Simulation summary

We ran r2SCAN ΔSCF on r2SCAN+rVV10 geometries on a surface W atom (bonded to H and 10 W, and to C of the adsorbate; level with the adsorbate-free surface's top heavy atom; one of 3 alike) beside reacted GaMe3 (split into CH3Ga (on W) and 2 × CH3 (on W)) on bare (110)-oriented tungsten surface (surface coverage 0.88 nm⁻²) (remark: its lab check passed, but had no case like this; other products may be lower) and found that its W 4f7/2 XPS peak position on a Fermi-referenced binding-energy scale calibrated with one measured line is 31.25 eV, its W 4f7/2 chemical shift referenced to the substrate's own W 4f7/2 line is -0.14 eV, its W 4f7/2 XPS shift due to initial-state effects, measured from the substrate's own peak is 0.03 eV and its relaxation contribution to the W 4f7/2 chemical shift with respect to the substrate peak is -0.17 eV.
When the etch step HBr(g) → Br (on 3 Ta) + H (on 3 Ta) (HBr breaking its H-Br bond) on bare θ-TaN(0001), ending in Ta (0.89 nm² surface cell) is calculated with r2SCAN+rVV10 (remark: not checked against measurements; no saddle was found; the surface is metastable, as it has a lower form), the activation energy referenced to the starting configuration of the path is 0.00 eV.
When a Cl atom (in Cl4Ta; bonded to Ta, and to Hf of the surface; Cl-Ta 2.49 Å, Cl-surface Hf 2.59 Å) of the adsorbed product of the step O-H* + TaCl5 → O-TaCl4* + HCl on hydroxylated monoclinic HfO2(-111), with 2.3 terminal OH and 2.3 bridging OH per nm² (coverage 0.76 per nm²) is calculated with r2SCAN ΔSCF on r2SCAN+rVV10 geometries (remark: not checked against measurements; the product may have lower forms), the Cl 2p3/2 binding energy shift relative to the average over inequivalent Cl atoms bonded to Ta in gas-phase TaCl5 is -1.86 eV, the initial-state part of the Cl 2p3/2 shift (relative to Cl bonded to Ta in gaseous TaCl5, the mean over its unlike such atoms) is -0.84 eV and the final-state (screening) part of the Cl 2p3/2 shift (relative to Cl bonded to Ta in gaseous TaCl5, the mean over its unlike such atoms) is -1.02 eV.
When the complex formed by an oxygen monovacancy and an oxygen monovacancy in hafnium silicate [I41/amd] (charge +1, spin 1/2, about C2v symmetry, nucleus: Hf with 7 O at 2.03 to 2.25 Å, 3.67 Å from the atom with the most spin, mean of 2 alike) is calculated with PBEsol on HSE06 geometries, the spin density integrated over the atom's Voronoi cell is 0.103 electrons.
We ran r2SCAN-D4//ωB97X-D3(BJ) on the gas-phase DEA reaction As(O)H2 + e⁻ → As(O)H + H⁻ (remark: not checked against measurements) and found that its minimum energy thermochemically required for the reaction at 0 K is 1.17 eV.
We ran RPBE on diffusion of the Al self-interstitial along the Σ9 (221)[1-10] symmetric tilt grain boundary in CsCl-type RuAl (remark: not checked against measurements) and found that its ΔEm ([11-4]) is 3.36 eV.
When TiCpCl3 adsorbed on Al-terminated γ-TiAl(110) is calculated with RPBE//rev-vdW-DF2 (remark: the same calculation in rev-vdW-DF2 missed its lab check; may include the slab's own magnetism), the Ead (negative = bound) is -0.22 eV and the energy of formation from Ti(s), CH4(g), HCl(g) and H2(g) is 1.88 eV.
We ran rev-vdW-DF2 on the reaction Mo(PhMe)2(g) + 14 H2O(g) → Mo(s) + 14 CO(g) + 22 H2(g) (remark: this method missed its lab check, putting depositions too far uphill) and found that its electronic energy of reaction is 23.40 eV, its Gibbs free energy of reaction at 200 °C and 1 bar partial pressure of each gas is 5.32 eV, its Gibbs free energy of reaction at 300 °C and 1 bar partial pressure of each gas is 2.54 eV and its Gibbs free energy of reaction at 400 °C and 1 bar partial pressure of each gas is -0.29 eV.